r²SCAN gives Ti on the Mo site neighboring O on the S site (Ti_Mo–O_S) in 2H-MoS2 (P63/mmc) (2H polytype, at the measured lattice, charge 0, Cs symmetry, local vibrational mode: the 4th highest of 4, mostly of atoms other than the defect's O, in a phonon gap) (remark: its lab check passed, but had no case like this) a harm. freq. of 271 1/cm.